sixfold-coordinated site on the α-AlF3 (01-12) surface, ligand transfer F* + CCl4 → Cl* + CFCl3, which hands Cl to a top Al atom (originally bonded to 6 F), 1.92 nm² supercell | r2SCAN+rVV10 (remark: not checked against measurements) | E_ads of the reactant prior to reaction (more negative = stronger binding): -0.69 eV | energy of reaction between the separated reactants and the separated products: 0.09 eV | ΔE_rxn (separated reactants → adsorbed products, before desorption): -0.68 eV | desorption energy (E_des) of the gas-phase product: 0.78 eV
reaction Ti(CH2)* → Ti* + CH2* on Si-terminated C54-TiSi2(111) | rev-vdW-DF2 (remark: this method puts whole depositions too far uphill) | energy change of the surface reaction, each species adsorbed on its own: 0.24 eV
Ru(0001)-(2×2) with 0.25 ML of O in hcp sites, B atom (in BCl2; bonded to 2 Cl, and to O of the surface) of reacted BCl3 (split into BCl2 (on O and Ru) and Cl (on Ru)), adsorbed at a surface density of 0.99 × 10¹⁴ per cm² | r2SCAN ΔSCF on r2SCAN+rVV10 geometries (remark: its lab check passed, but had no case like this; other products may be lower) | B 1s BE (vs. E_F, one-point calibration to experiment): 191.42 eV
H-transfer step from adsorbed CH2C(O)CHC(CH2)O to the Co(0001) surface, CH2C(O)CHC(CH2)O* → CH2C(O)CHC(CH)O* + H* | rev-vdW-DF2 | carbon-hydrogen distance in the activated complex (bond being broken): 1.76 Å | imaginary frequency of the transition state (magnitude, rigid slab): 805 cm⁻¹ | net adsorbate charge at the transition state from Bader analysis: -1.68 e | zero-point energy correction to the forward activation energy: -0.16 eV
hydroxylated rutile SnO2(110), with 4.7 terminal OH and 4.7 bridging OH per nm², reaction OH* + BuSH → SBu* + H2O (BuSH = butanethiol), supercell area 1.29 nm², p_gas = 10 Pa | transition-state theory on HSE06-D3(BJ)//r2SCAN+rVV10 (remark: r2SCAN+rVV10 missed its lab check on sticking probabilities; sensitive to the slab's thickness) | Arrhenius activation energy of the surface reaction starting from the adsorbed state at 250 °C: 1.27 eV | log10 of the rate constant from the adsorbed state in s⁻¹ at 250 °C: -0.9 | lg(k_rev/s⁻¹), T = 250 °C: -2.3 | decadic logarithm of the reaction probability per incident molecule at 250 °C: -12.2
an O vacancy holding two H in amorphous In-Ga oxide (In:Ga = 1:1), Fermi level at the conduction band minimum, against ½O2 and ½H2 | HISS (remark: a learned potential made the glass; not checked against measurements) | formation energy standard deviation among defect sites, charge +2: 0.38 eV | formation energy standard deviation among defect sites, charge 0: 0.31 eV
amorphous 2:2:1 indium-gallium-zinc oxide, O atom (bonded to 2 In, 1 Ga and 1 Zn at 1.88 to 2.35 Å), non-defective cell, melt-quench realization 2 | r2SCAN with semicore states (remark: such values missed their lab check; a learned potential made the glass) | ¹⁷O NMR quadrupolar coupling parameter C_Q: 2.82 MHz
Ta [Im-3m], under uniaxial tension along [210], all other stress components relaxed | DFT-r2SCAN (remark: this method missed its lab check) | tensile σ_ideal (first true-stress peak): 17.4 GPa | ideal strength to Young's modulus ratio: 0.107
alpha-Al2O3, defect pair of F substituting for O and H in an interstitial position (F(O)–H(i)), charge 0, atom: Al with 1 H at 1.73 Å, 5 O at 1.85 to 2.11 Å and 1 F at 2.16 Å, 1.7 Å from the defect | r2SCAN ΔSCF (remark: such values missed their lab check, which had only other elements) | Al 2p core-level shift relative to the perfect crystal: 0.06 eV | initial-state Al 2p binding-energy shift with respect to the pristine crystal: 0.28 eV | final-state term of the Al 2p CLS (referenced to the defect-free bulk): -0.22 eV
Hf0.5Zr0.5O2 (polar orthorhombic, Pca2_1) co-doped with Gd on 6.25% and Ge on 3.12% of cation sites, with charge-compensating vacancies on 1.56% of the O sublattice, zero pressure, single Zr15Hf14Gd2GeO63 SQS realization, uniform (no nucleation or domain walls) switching via Pbcm with through-plane O displacement past the cations | HSE06 on r2SCAN+rVV10 geometries (remark: not checked against measurements) | polarization switching barrier: 168.3 meV per formula unit
diamond cubic Si [Fd-3m], defect pair of a substitutional N dopant and F in an interstitial position (N(Si)–F(i)), q = 0, point group C1, approximately Cs | DFT-r2SCAN | F–Si bond length at the defect (64-site supercell, single k-point): 1.616 Å | N–Si separation averaged over 3 neighbours of the defect's nitrogen atom (64-site supercell, single-k-point sampling): 1.834 Å | net spin magnetic moment: 0 μ_B
N adatom on GaN(0001) with 3/4 of the top-layer Ga atoms capped by OH and 1/4 by H2O, adsorbate surface density 0.95 × 10¹⁸ m⁻² | RPBE-D3//r2SCAN+rVV10 (remark: not checked against measurements; the slab has an unscreened polarization field; the surface is metastable, as it has a lower form; at best metastable, as a reacted form is lower in r2SCAN+rVV10; a bond of the surface opens) | adsorption energy, defined as E(adsorbate/surface) − E(surface) − E(free adsorbate): -1.05 eV | energy of adsorption from half an isolated N2 molecule: 4.01 eV
hydroxylated monoclinic HfO2(-111), with 2.3 terminal OH and 2.3 bridging OH per nm², reaction O-H* + MoF6 → O-MoF5* + HF (first ligand exchange), 1.31 nm² cell | r2SCAN+rVV10 (remark: other bonds change too) | q_Bader of the reacting H atom at the TS: 0.68 e | q_Bader of the reacting Mo atom at the TS: 3.06 e | q_Bader of the reacting F atom at the TS: -0.76 e
InAs (F-43m) with Ge on 3.7% of the As sites (6.6×10²⁰ cm⁻³), periodic array of neutral dopants, at the undoped r2SCAN+rVV10 lattice, no spin-orbit coupling | TASK on r2SCAN geometries (remark: the same calculation in HSE06 missed its lab check) | calculated Δ(E_C − E_V) of the pristine host with the same density p of jellium-compensated holes: 0.014 eV | absorption-edge blueshift for the pristine host with as many holes and a uniform compensating background: 0.416 eV | optical effective mass of the undoped host with the same number of holes in a jellium background: 0.467 m_0 | unscreened intraband plasma energy ħω_p of the undoped host cell charged with an equal number of holes in jellium: 1.39 eV
InGaZnO4 in the amorphous state, O atom (neighbours Ga at 1.83 Å (which has 4 O), Zn at 2.02 Å (5 O), In at 2.06 Å (5 O)), defect-free, melt-quenched sample 5, broadened by 1 eV, energy scale aligned to the experimental peak of ZnO | LAK with a full core hole on r2SCAN geometries (remark: not checked against measurements; a learned potential made the glass) | absolute height of the 1st of 3 peaks in the oxygen K-edge absorption spectrum: 0.72 Mb | O K-edge XAS peak cross-section (peak 2 of 3): 0.81 Mb | maximum cross-section of the 3rd of 3 peaks in the O K-edge absorption spectrum: 0.92 Mb
MoO2(NH3)Cl* decomposition to MoO2(NH2)Cl* + H* over Mo/N-terminated β-Mo2N(001) | optB88-vdW//rev-vdW-DF2 (remark: the same calculation in rev-vdW-DF2 missed its lab check) | intrinsic activation energy of the surface step, from the adsorbed reactant: 0.56 eV
gas-phase dissociation (SiMeCl2)2 → CH3SiClSiCl2CH3 + Cl, parent molecule: 1,1,2,2-tetrachloro-1,2-dimethyldisilane | B2GP-PLYP-D3(BJ)//ωB97X-D3(BJ) (remark: not checked against measurements) | BDE(0 K): 4.66 eV
alpha-cristobalite SiO2 (101) surface, single silanol coverage 4.9 /nm², reaction O-Si(nPr)Cl2* + H → O-SiCl2* + C3H8 (ligand's removal by a hydrogen atom; following O-H* + Si(nPr)Cl3 → O-Si(nPr)Cl2* + HCl; the grafted Si is bonded to one O of the surface), 1.63 nm² supercell | rev-vdW-DF2//r2SCAN+rVV10 (remark: not checked against measurements) | adsorption energy before reaction, E(adsorbed) − E(separated): -0.02 eV | E(separated products) − E(separated reactants): -0.60 eV | ΔE_rxn from the separated reactants to the adsorbed products, prior to desorption: -0.81 eV | E_des of the gaseous product: 0.22 eV
shorted metal-ferroelectric-metal structure of Pca2_1 ZrO2(111) with Ru(0001) as top and bottom electrodes, 6 cation layers thick, hcp Ru strained to match the film, abrupt interfaces, single domain, polarization relative to cubic fluorite | r2SCAN+rVV10 (remark: the same calculation in HSE06 missed its lab check) | n-type SBH (polarization away from the interface): 1.63 eV | conduction-band offset from the electrode Fermi level (P toward the interface): 1.86 eV | p-type SBH (polarization away from the interface): 2.75 eV | hole Schottky barrier height with polarization pointing toward the interface: 2.52 eV
regular O atom near the interface of amorphous Al2O3 on β-Ga2O3(-201), 2.6 Å into the amorphous Al2O3 from interface 2, total charge +1, reaction: O-H → H on another O, sought towards the channel's middle | DFT-HSE06 (remark: one path at one site in one model; the products have a lower arrangement; not checked against measurements) | E_TS − E_FS: 0.73 eV | energy change of the reaction (products minus reactants): -0.52 eV
SiCl3N(C(CH3)(NCH3))(CH3) at the Si-terminated CoSi2 (111) surface | rev-vdW-DF2 (remark: a lower, chelated state may have been missed) | zero-point energy change on adsorption (ΔZPE): 0.03 eV | q_Bader(ads): -1.16 e | ΔWF on adsorption, 1.49 nm² per adsorbate: -0.43 eV | highest harmonic wavenumber of the adsorbate: 3034 cm⁻¹
4H-SiC, Cd substituting for Si (CdSi), 4H, hexagonal silicon site, -2 charge state, defect density 1e20 cm⁻³, electron-phonon scattering neglected, isotropic average | HSE06 (partly with r2SCAN force constants) + T-matrix and Boltzmann transport (remark: the same calculation in r2SCAN missed its lab check on dopants that give free carriers; the defect's scattering is probably a little low; from a small supercell, whose images affect the defect strongly) | k_L (T = 200 K): 249 W m-1 K-1 | k_L (T = 400 K): 130 W m-1 K-1 | k_L (T = 600 K): 92.1 W m-1 K-1
otherwise H-covered Ge(111), reaction CH3* + H* → CH4(g) (recombinative desorption) at two neighbouring top atoms (Ge-CH3 and Ge-H), 1.25 nm² cell | r2SCAN+rVV10 (remark: this method missed its lab check on barriers) | activation energy: 2.63 eV | backward barrier from the adsorbed products: 1.49 eV
intermediate minimum on the potential energy surface for the gas-phase ligand exchange MoO2Br2 + BH3 → MoH(O)2Br + BH2Br, singlet, with both the reactant and the product bonds | ωB97X-D3(BJ) | Mo–Br distance (bond broken in the reaction): 2.59 Å | Mayer bond order (MBO) of the Mo–Br bond cleaved during the reaction: 0.58 | B–H distance (bond broken in the reaction): 1.23 Å | Mayer bond order (MBO) of the B–H bond cleaved during the reaction: 0.79 | Mo-H bond distance (bond that forms during the reaction): 2.17 Å | Mo-H Mayer bond order (bond formed by the reaction): 0.16
parallel-stacked bilayer InSe in the AbbA BccB configuration, under +4% biaxial strain, stacking listed bottom to top, anions in uppercase | optB86b-vdW (remark: not checked against measurements) | E_v vs. top-surface vacuum level: -5.663 eV | conduction band edge with respect to the vacuum level above the slab: -5.218 eV
electron-induced fragmentation of gas-phase OsO into O⁺, a neutral osmium atom and 2 outgoing electrons | PBE0-D3(BJ)//ωB97X-D3(BJ) (remark: not checked against measurements; a ground state's spin is unsure; lacks the spin-orbit correction) | 0 K thermochemical limit for the reaction: 18.84 eV
Si-doped polar orthorhombic ZrO2 (Pca2₁) with Si on 6.25% of cation sites, ε = -3% (biaxial), (001) film, Zr30Si2O64 SQS supercell, uniform P reversal along the tetragonal-mediated path | r2SCAN+rVV10 (remark: not checked against measurements; the tetragonal structure is distorted) | polarization switching barrier: 67.2 meV per formula unit | energy difference between the reversed and initial states at fixed dopant positions: 13.8 meV per formula unit | P_sp (half the switching charge along c): 57.8 μC/cm²
amorphous 4:2:3 indium-gallium-zinc oxide, In atom (neighbours O at 2.12, 2.19, 2.21, 2.24 and 2.30 Å; H at 1.83 Å; nearest metal Ga at 3.14 Å; 1.83 Å from the defect) at interstitial H (charge -1; as H on metal; nearest metals In at 1.8 Å, In at 2.1 Å, Zn at 2.5 Å, Ga at 2.5 Å and Zn at 3.2 Å) | HSE06 on r2SCAN geometries (remark: such values missed their lab check, which had only other elements; a learned potential made the glass; usually not the lowest form at this charge) | ¹¹⁵In nuclear quadrupole coupling constant (C_Q): -185 MHz | η (EFG): 0.83
hydroxylated wurtzite ZnO(0001) (5.6 bridging OH nm⁻²) after Br substitution of 5.5 OH nm⁻², 1.08 nm² supercell | r2SCAN+rVV10 (remark: from a provisional projection; the polar slab has an unscreened field) | average Br–Zn ICOHP of added Br bonded to 2 Zn: -1.54 eV | mean ICOBI per Br–Zn bond, added Br with 2 Zn neighbors: 0.27
fragmentation of an isolated MgBr(NH2) molecule into MgBr⁻ and NH2 upon electron attachment | PBE0-D3(BJ)//ωB97X-D3(BJ) (remark: not checked against measurements) | 0 K thermochemical limit for the reaction: 1.74 eV
MeCHO adsorbed on TiN(111), with a full layer of O in the places of the next N, non-dissociative adsorption, θ = 1.08 nm⁻² | rev-vdW-DF2 (remark: an idealized termination; a bond of the surface opens) | shortest O_ads–Ti_surf bond distance: 1.96 Å
aqueous [Cr(HO2)2(OH)(H2O)3] complex, octahedral, quartet, ligand bound by 2 O, protonated at O ×2; ligand, in any protonation state: peroxide | B3LYP-D4/C-PCM with 12 explicit outer waters | avg. d(Cr–O_ligand): 1.946 Å | average chromium–hydroxide bond distance: 1.941 Å | average Cr–O distance to the coordinated water molecules: 2.078 Å | number of hydrogen bonds donated to outer-sphere water molecules: 8 | number of hydrogen bonds donated to the solute by outer-shell water molecules: 6